First-principles data

Q: What does vdW-DF give for a neutral Cu-site vacancy (VCu) in Ag₅CuSn₂ (Fmm2) (32-atom cell)?
A: The density of states within about 0.4 eV of the Fermi energy is 0.288 states/eV per atom.

Task: estimate the rev-vdW-DF2 result for a two-dimensional structure of Sn₂SSe (Pmc2₁) (1 layer).
Answer: ionization energy 4.62 eV

Task: estimate the SCAN+rVV10 result for a sheet of Ni2Al2Se5 (P-3m1) (2 layers) (remark: not the ground state; doubtful).
Answer: work function Φ 3.89 eV

Q: What does GGA-PBEsol give for an As atom occupying a P lattice site (AsP) (site 3 of 3) in InAl₂P₃ (Cc) (1 in 24)?
A: The substitutional energy is 0.23 eV.

Q: What does rVV10 give for TiNb₂Ge₂ (P4/mbm)?
A: The density of states within about 0.4 eV of the Fermi energy is 0.442 states/eV per atom.

Q: What does r²SCAN give for a Cd atom occupying a Pd lattice site (CdPd) (site 2 of 5) in MnPd₁₄Ga (P4/mmm) (1 in 28) (remark: doubtful)?
A: The net spin magnetic moment per cell is 12.95 μ_B.

Q: What does HSE12 give for a (101)-oriented surface of FePt₅Zn₄ (P4/mmm) (11.1 Å film)?
A: The work function Φ is 4.20 eV.

Task: estimate the HSEsol result for a (100)-oriented surface of SrCuGaSi₂ (I-4m2) (6.4 Å film) (remark: doubtful).
Answer: work function Φ 3.97 eV

Task: estimate the r2SCAN+D3(BJ) result for a two-dimensional structure of InAlS₃ (Cmc2₁) (3 layers).
Answer: CBM depth below vacuum 4.51 eV

Task: estimate the OFR2 result for FeCu2Al4 (I4/mmm) (remark: doubtful: it includes the strain energy of another functional's geometry).
Answer: ΔEf -0.24 eV/atom

Task: estimate the SG4 result for Ti2Au2AlIn (Amm2).
Answer: V/N 17.0 Å³ per atom

Task: estimate the r²SCAN result for a Mg atom occupying an In lattice site (MgIn) in LaNi₂In (Pmma) (1 in 8).
Answer: substitutional energy 0.65 eV

Task: estimate the GGA-PBEsol result for a Mo atom occupying a Cr lattice site (MoCr) in CrRu₃ (P-6m2) (1 in 9).
Answer: density of states within about 0.4 eV of the Fermi energy 1.023 states/eV per atom

Q: What does r²SCAN give for Nb₅Au (Cmmm)?
A: The a is 4.658 Å, the length of lattice vector b is 13.50 Å, the unit cell dimension c is 3.392 Å, the D_calc is 10.30 g/cc, the ⟨dNN⟩ is 2.800 Å and the mean Nb–neighbor distance (8 nearest neighbors) is 2.845 Å.

Q: What does HSE give for a (110)-oriented surface of WRu₂Zn (P4/mmm) (6.5 Å film)?
A: The work function Φ is 4.89 eV.

Q: What does GGA-PBEsol give for Fe substituting for Ni in Sc3Ru2Ni (P4/mmm) (1 in 4)?
A: The density of states within about 0.4 eV of the Fermi energy is 0.692 states/eV per atom, the DOS spin polarization near EF is -19.39 %, the net spin magnetic moment per cell is 1.713 μ_B and the max. atomic spin moment ms is 1.823 μ_B.

Task: estimate the r²SCAN result for PtCuAg4 (C2/m).
Answer: mean Cu–neighbor distance (12 nearest neighbors) 2.796 Å and mean Ag–neighbor distance (12 nearest neighbors) 2.831 Å

Q: What does r²SCAN give for a Fe atom occupying a Co lattice site (FeCo) (next to 8 Co and 4 Ir) in Ir₃Co₅ (I4/mmm) (1 in 20)?
A: The a is 5.277 Å, the unit cell dimension c is 7.199 Å, the average distance from the dopant site to its 12 nearest neighbors is 2.633 Å and the per-atom volume change ΔV/V0 is 0.164 %.

Task: estimate the rVV10 result for a two-dimensional structure of MoReSe₄ (Pmmn) (4 layers).
Answer: density of states within about 0.2 eV of the Fermi energy 0.486 states/eV per atom

Q: What does r2SCAN+rVV10 give for a two-dimensional structure of CoSBr (C2/m) (2 layers)?
A: The ⟨dNN⟩ is 2.280 Å, the thickness between the outermost atoms is 8.733 Å and the average interlayer spacing is 5.864 Å.

Q: What does GGA-PBEsol give for a neutral Nb-site vacancy (VNb) in niobium indium carbide MAX phase (32-atom cell)?
A: The density of states within about 0.4 eV of the Fermi energy is 0.441 states/eV per atom.

Q: What does TM give for a (110)-oriented surface of Cs₂Al₂P₂S (C2/m) (11.2 Å film) (remark: doubtful: it includes the strain energy of another functional's geometry)?
A: The surface energy γ is 0.44 J/m².

Q: What does HISS give for a sheet of YZnPS?
A: The calculated widest DOS gap near the Fermi level EF is 2.195 eV and the calculated occupied-unoccupied gap is 2.195 eV.

Task: estimate the r²SCAN result for a (110)-oriented surface of Pt₇Sn₃ (C2/m) (7.6 Å film).
Answer: work function Φ 4.96 eV

Q: What does r²SCAN give for LaSb (P4/mmm)?
A: The a is 4.206 Å, the unit cell dimension c is 3.447 Å, the D_calc is 7.098 g/cc, the ⟨dNN⟩ is 3.437 Å and the closest atom–atom distance is 3.437 Å.

Q: What does HSE give for a neutral C vacancy (next to 6 W) in NbWAlC (P-3m1) (32-atom cell, from the pure elements) (remark: doubtful: it includes the strain energy of another functional's geometry)?
A: The defect formation enthalpy ΔHf is -0.46 eV.

Task: estimate the r²SCAN result for Hf substituting for Ca in scheelite-type CaMoO4 (I41/a) (1 in 4).
Answer: a 5.133 Å, unit cell dimension c 11.10 Å, average distance from the dopant site to its 8 nearest neighbors 2.216 Å and per-atom volume change ΔV/V0 -5.938 %

Task: estimate the HSE06+D3 result for Mo2SSe2Te (Cm).
Answer: a 27.31 Å, length of lattice vector b 3.285 Å, unit cell dimension c 5.673 Å, D_calc 6.772 g/cc, ⟨dNN⟩ 2.475 Å and conventional unit-cell parameter β 100.9 degrees

Task: estimate the SOGGA11 result for In substituting for Hg in Mg3HgTe4 (P-43m) (1 in 4).
Answer: substitutional energy 0.61 eV

Q: What does HSE06+D3(BJ) give for an Al atom occupying a Ga lattice site (AlGa) in InGaSe₃ (C2/m) (1 in 6)?
A: The calculated widest DOS gap near the Fermi level EF is 1.451 eV and the calculated occupied-unoccupied gap is 1.451 eV.

Q: What does r²SCAN give for substitutional Fe (FeAg) in hcp elemental silver (1 in 36)?
A: The a is 2.894 Å, the unit cell dimension c is 4.759 Å, the average distance from the dopant site to its 12 nearest neighbors is 2.871 Å and the per-atom volume change ΔV/V0 is -0.532 %.

Task: estimate the GGA-PBEsol result for a neutral B interstitial (Bᵢ) in Zr₆CoAs₂ (P31m) (27-atom cell).
Answer: density of states within about 0.4 eV of the Fermi energy 0.723 states/eV per atom